Calculated properties

| Formula | Space group | System | Functional | Remark | Result |
|---|---|---|---|---|---|
| Ta-Ru-Ni-Sn compound Ta2RuNiSn2 | I-42d | (110) slab, 6.4 Å thick film | r²SCAN | - | mean distance to the nearest neighbour 2.546 Å; distance between the film's outermost nuclei 4.786 Å; shortest distance between two atoms 2.486 Å |
| SrMoO4 | Cmcm | (100) surface, 11.4 Å film | HSE06 | - | mean distance to the nearest neighbour 1.877 Å; distance between the film's outermost nuclei 10.25 Å; shortest distance between two atoms 1.725 Å |
| Mo-Pt-Cu compound MoPt3Cu2 | P4/mmm | (101) slab, 10.7 Å thick film | r²SCAN | - | mean distance to the nearest neighbour 2.572 Å; distance between the film's outermost nuclei 10.44 Å; shortest distance between two atoms 2.448 Å |
| TiIrCoAl | P4mm | (110) surface, 8.5 Å film | r²SCAN | - | mean distance to the nearest neighbour 2.479 Å; distance between the film's outermost nuclei 6.642 Å; shortest distance between two atoms 2.332 Å |
| Ta2Ru | P4/mmm | (110) surface, 4.5 Å film | r²SCAN | - | mean distance to the nearest neighbour 2.582 Å; distance between the film's outermost nuclei 2.232 Å; shortest distance between two atoms 2.541 Å |
| NiAs-type ScTe (11-20) surface | - | 14.1 Å thick film | r²SCAN | - | mean distance to the nearest neighbour 2.895 Å; distance between the film's outermost nuclei 12.88 Å; shortest distance between two atoms 2.813 Å |
| Mn-Fe-Ni compound MnFe3Ni2 | P4mm | (110) slab, 6.0 Å thick film | PBEsol | - | mean distance to the nearest neighbour 2.387 Å; distance between the film's outermost nuclei 4.164 Å; shortest distance between two atoms 2.344 Å |
| Sc-Ga compound Sc3Ga | - | (10-10) slab, ca. 11 Å thick, outermost scandium exchanged for magnesium | PBEsol | - | mean distance to the nearest neighbour 2.963 Å; height between the outermost atoms 9.153 Å; distance from a replaced site to the nearest atom of the rest of the film 3.000 Å |
| Cr3CoTe8 (chromium cobalt telluride) | C2/m | isolated sheet, 1-layer-thick film | r²SCAN+rVV10 | - | mean distance to the nearest neighbour 2.632 Å; height between the outermost atoms 3.386 Å; lattice constant a 7.286 Å |
| Sb6Se2Te7 | Cm | isolated sheet, 2-layer slab | HSE06+D3 | - | mean distance to the nearest neighbour 2.949 Å; height between the outermost atoms 17.55 Å; mean spacing of the layers 10.23 Å |
| CaY8 | I4/mmm | (110) surface, 22.6 Å film | r²SCAN | - | mean distance to the nearest neighbour 3.497 Å; distance between the film's outermost nuclei 20.31 Å; shortest distance between two atoms 3.405 Å |
| LaPd7As2 (lanthanum palladium arsenide) | I4/mmm | (100) slab, 6.2 Å thick film | r²SCAN | - | mean distance to the nearest neighbour 2.558 Å; distance between the film's outermost nuclei 4.406 Å; shortest distance between two atoms 2.441 Å |
| Nb2VSe4 (niobium vanadium selenide) | C2/m | (010) slab, 8.6 Å thick film | r²SCAN | not the ground state | mean distance to the nearest neighbour 2.532 Å; distance between the film's outermost nuclei 7.728 Å; shortest distance between two atoms 2.473 Å |
| Ti3NSe (110) surface | Cmcm | 12.2 Å thick film | r²SCAN | - | mean distance to the nearest neighbour 2.142 Å; distance between the film's outermost nuclei 11.53 Å; shortest distance between two atoms 1.970 Å |
| Pd-Au compound Pd2Au | C2/c | (001) slab, 6.9 Å thick film | r²SCAN | - | mean distance to the nearest neighbour 2.779 Å; distance between the film's outermost nuclei 4.769 Å; shortest distance between two atoms 2.771 Å |
| Mg-Y-Al compound MgYAl4 | P-3m1 | (10-10) slab, 14.3 Å thick film | r²SCAN | - | mean distance to the nearest neighbour 2.828 Å; distance between the film's outermost nuclei 12.93 Å; shortest distance between two atoms 2.603 Å |
| Ni-Cu-Al compound Ni3CuAl2 | P4/mmm | (110) slab, 8.2 Å thick film | r²SCAN | - | mean distance to the nearest neighbour 2.403 Å; distance between the film's outermost nuclei 6.379 Å; shortest distance between two atoms 2.340 Å |
| Hf-Rh-Pd-Al compound Hf3RhPd2Al3 | - | (10-10) slab, thickness: approx. 12 Å, indexing: ordered cell, substitution: Li for outermost Pd | PBEsol | - | mean distance to the nearest neighbour 2.614 Å; height between the outermost atoms 11.34 Å; distance from a replaced site to the nearest atom of the rest of the film 2.676 Å |
| FeB-type ZrGe (110) surface | - | 5.1 Å thick film | r²SCAN | - | mean distance to the nearest neighbour 2.658 Å; distance between the film's outermost nuclei 3.716 Å; shortest distance between two atoms 2.543 Å |
| GdP | - | (001) film, about 8 Å thick, with Y for the outermost Gd | PBEsol | - | mean distance to the nearest neighbour 2.778 Å; height between the outermost atoms 5.690 Å; distance from a replaced site to the nearest atom of the rest of the film 2.727 Å |
| Nb-Co-Zn compound Nb2Co3Zn2 | R-3m | (11-20) slab, 10.5 Å thick film | r²SCAN | - | mean distance to the nearest neighbour 2.422 Å; distance between the film's outermost nuclei 8.482 Å; shortest distance between two atoms 2.377 Å |
| Ga4GeSb2Te (100) surface | I-42m | 6.0 Å thick film | HSE06 | - | mean distance to the nearest neighbour 2.546 Å; distance between the film's outermost nuclei 3.729 Å; shortest distance between two atoms 2.454 Å |
| Mo-Pd compound MoPd5 | Cmmm | (010) slab, 11.6 Å thick film | r²SCAN | - | mean distance to the nearest neighbour 2.689 Å; distance between the film's outermost nuclei 9.522 Å; shortest distance between two atoms 2.678 Å |
| Sr2IrGe (strontium iridium germanide) | Amm2 | (010) slab, 11.8 Å thick film | r²SCAN | - | mean distance to the nearest neighbour 2.756 Å; distance between the film's outermost nuclei 9.621 Å; shortest distance between two atoms 2.387 Å |